Calculated properties

crystal & system & method & remark & vacuum-referenced Si 2p3/2 core-level binding energy calibrated against one experimental peak [eV] & ΔBE(Si 2p3/2) vs. the substrate peak [eV] \\
\hline
Si(111), with one OH on each top Si atom & surface Si atom (bonded to 4 Si; 2.4 Å below the surface's top heavy atom; one of 9 alike) & HSE06 ΔSCF on r2SCAN+rVV10 geometries & an idealized termination & 103.51 & -0.28 \\